With r2SCAN+rVV10, we obtain for PbInS2Cl (P21/m) an electron occupation of the 6s subshell per lead atom of 1.9, a normalized first moment of the occupied Pb 6s projected density of states about the VBM of -6.60 eV, an electron occupation of the 6p subshell per lead atom of 1.5, an electron occupation of the 5s subshell per indium atom of 0.9, a normalized first moment of the occupied In 5s projected density of states about the VBM of -6.19 eV and an electron occupation of the 5p subshell per indium atom of 1.5.
Calculations on K3U2TiS6 (C2/m) with r²SCAN yield an electron occupation of the 3p subshell per potassium atom of 6.0, a potassium 3p band centre (filled states only, Fermi level at zero) of -15.20 eV, an electron occupation of the 6d subshell per uranium atom of 2.2, an electron occupation of the 5f subshell per uranium atom of 3.0, a uranium 5f band centre (filled states only, Fermi level at zero) of -0.92 eV and an electron occupation of the 3d subshell per titanium atom of 2.7.
Calculations on Sr6InGa (I4/mmm) with r²SCAN yield an electron occupation of the 5s subshell per indium atom of 1.7, an indium 5s band centre (filled states only, Fermi level at zero) of -5.17 eV, an electron occupation of the 5p subshell per indium atom of 3.1, an indium 5p band centre (filled states only, Fermi level at zero) of -1.16 eV, an electron occupation of the 4s subshell per gallium atom of 1.8 and a gallium 4s band centre (filled states only, Fermi level at zero) of -5.65 eV.
Calculations on rhombohedral cadmium monouranate with r²SCAN yield an electron occupation of the 2p subshell per oxygen atom of 4.7 and a normalized first moment of the occupied O 2p projected density of states about the VBM of -2.08 eV.
With r²SCAN, we obtain for Zr6AlSn2 (P-62m) an electron occupation of the 4d subshell per zirconium atom of 3.0, a zirconium 4d band centre (filled states only, Fermi level at zero) of -1.19 eV, an electron occupation of the 3p subshell per aluminum atom of 2.5, an aluminum 3p band centre (filled states only, Fermi level at zero) of -1.65 eV, an electron occupation of the 5s subshell per tin atom of 1.3 and a tin 5s band centre (filled states only, Fermi level at zero) of -7.63 eV.
Calculations on Th5Os2Au2 (Cmce) with r²SCAN yield an electron occupation of the 5d subshell per gold atom of 9.5 and a gold 5d band centre (filled states only, Fermi level at zero) of -5.25 eV.
Calculations on Ti3NbAu2C2 (P3m1) with r²SCAN yield an electron occupation of the 3d subshell per titanium atom of 2.8, a titanium 3d band centre (filled states only, Fermi level at zero) of -2.42 eV, an electron occupation of the 4d subshell per niobium atom of 4.1, a niobium 4d band centre (filled states only, Fermi level at zero) of -2.94 eV, an electron occupation of the 5d subshell per gold atom of 9.6 and a gold 5d band centre (filled states only, Fermi level at zero) of -4.74 eV.
Calculations on CuCo4GaSe8 (F-43m) with r²SCAN yield an electron occupation of the 4p subshell per gallium atom of 1.7, an electron occupation of the 4p subshell per selenium atom of 4.5 and a normalized first moment of the occupied Se 4p projected density of states about the VBM of -3.73 eV.